Computed values

- PNO2F6 (C2/m): rVV10 formation energy per atom -1.84 eV per atom
- Ca2AgZn2 (Immm): vdW-DF-cx formation energy per atom -0.28 eV per atom
- BaLaO2Cl (P4mm): BLYP formation energy per atom -3.34 eV per atom
- ThOHF (R-3m): rVV10 formation energy per atom -2.88 eV per atom
- In2GaPAs2 (Imm2): GGA-PBEsol formation energy per atom -0.23 eV per atom
- Cd5ZnS5Te (Cm): GGA-PBEsol formation energy per atom -0.50 eV per atom
- TaIrSi (F-43m): GGA-PBEsol formation energy per atom -0.72 eV per atom
- NaRbO2 (Imm2): r²SCAN formation energy per atom -1.12 eV per atom
- MoSi2-type Ti2Pd (I4/mmm): HSE formation energy per atom -0.51 eV per atom
- In3GaAlN5 (R3m): PET-MAD-S 1.6 (machine-learned potential) formation energy per atom -0.43 eV per atom
- RuPtGaGe (F-43m): MS2 formation energy per atom -0.29 eV per atom
- SrMg3O4 (Cmmm): r²SCAN formation energy per atom -2.78 eV per atom